- HgZn4Se2Te3 [R3m], (11-20) slab, thickness t = 4.2 Å: AM05 (remark: doubtful: it includes the strain energy of another functional's geometry) γ_surf 0.2 J/m2
- A15 V3Sb: MS0 DOS within ~0.4 eV of EF 0.614 states/eV per atom
- MgSnPAs [I212121], In-on-Sn substitution (In_Sn), 1/8 substitution: DFT-LDA (remark: doubtful: it includes the strain energy of another functional's geometry) energy of substitution 0.6 eV
- Y6C2N [C2/m], (0 1 0) slab, thickness t = 7.1 Å: HSE computed VBM–CBM gap 0.0 eV
- TaAu2Cu, slab model of the (110) surface, ≈8-Å-thick layer: HISS+SOC DOS within ~0.2 eV of EF 0.478 states/eV per atom
- Sc3NbO [Pm-3m], neutral Nb on the Sc site (Nb_Sc), 40 atoms per supercell: HSE DOS within ~0.4 eV of EF 0.777 states/eV per atom
- AgHg2AlS4 [I-42m], (1 0 0) slab, thickness t = 11.5 Å: GGA-PBEsol E_vac − E_VBM 6.3 eV
- Mg2PdSn2 [I41/amd], (0 0 1) slab, thickness t = 9.8 Å: HSE (remark: doubtful: it includes the strain energy of another functional's geometry) γ_surf 0.8 J/m2
- ZrF4 [Ccce]: AM05 computed direct band gap 5.523 eV
- Ga2Al3AsSb4 [Cm], (0 1 0) slab, thickness t = 4.3 Å: GGA-PBEsol E_vac − E_VBM 5.1 eV
- MgCdZnTe3, slab model of the (010) surface, about 9 Å thick, orientation given in the ordered crystal's axes, with selenium in place of the outermost tellurium: HISS computed VBM–CBM gap 2.8 eV
- Y2Sc2Ge2N [I4/mmm]: PET-OMAD-S (machine-learned potential) elastic tensor component C44 46.24 GPa, isotropic Poisson ratio (VRH) 0.225, longitudinal sound velocity vl (polycrystalline) 5.783 km/s, S-wave velocity of the polycrystalline material 3.446 km/s, elastic Debye temperature θD 422.6 K
- Co4Ga3Ge [P4/mmm], (1 1 0) slab, thickness t = 6.0 Å: HSE12 net magnetization 0.8 Bohr magnetons per atom
- Y3Sc3In2N8 [P2/m], S-on-N substitution (S_N) (next to 1 In, 2 Sc and 3 Y), 1/16 substitution: SCAN+rVV10 computed max. energy gap near EF 1.164 eV, computed energy of the lowest unoccupied state relative to the highest occupied state 0.000 eV
- Pd14ZnAl [P4/mmm]: r²SCAN lattice constant a 5.525 Å, lattice parameter c 7.735 Å
- Cd2Al3InO8 [R-3m]: PBEsol+D3 (remark: doubtful: it includes the strain energy of another functional's geometry) formation energy from the elements -2.3 eV per atom
- Zr6CoAs2 [P31m], neutral native Zr interstitial (Zr_i), 27 atoms per supercell: GGA-PBEsol DOS within ~0.4 eV of EF 0.862 states/eV per atom
- FeAl3 [P42/mnm], Ru-on-Fe substitution (Ru_Fe), 1/8 substitution: PET-OMat-S (machine-learned potential) energy of substitution -0.5 eV
- Zn4Al [R-3m], (10-11) slab, thickness t = 9.6 Å: vdW-DF3-opt1 (remark: doubtful: it includes the strain energy of another functional's geometry) γ_surf 0.9 J/m2
- IrRh2NiAl4 [R-3m]: HISS computed VBM–CBM gap 0.0 eV
- TaNb3Ru4 [P4/mmm]: PET-OMAD-S (machine-learned potential) arithmetic mean of the Voigt and Reuss shear moduli 65.61 GPa, Young's modulus (Voigt–Reuss–Hill average) 179.8 GPa, elastic tensor component C11 350.0 GPa, elastic tensor component C12 151.3 GPa, elastic tensor component C13 191.6 GPa, elastic tensor component C33 311.8 GPa
- CaMgPd, slab model of the (100) surface, ≈14-Å-thick layer: GGA-PBEsol work function φ 3.8 eV
- Ag2GeSiTe4 [Fmm2]: HSE computed max. energy gap near EF 0.531 eV, computed energy of the lowest unoccupied state relative to the highest occupied state 0.531 eV
- NbIr [P4/mmm], Sc substituting for Ir, 1 in 16: HISS DOS within ~0.4 eV of EF 0.514 states/eV per atom